Al₂Si [P-3m1] by PW91 -> electronic DOS in a window of about ±0.2 eV centered on the Fermi energy 0.404 states/eV per atom, average electron speed at the Fermi level 13.58 10⁵ m/s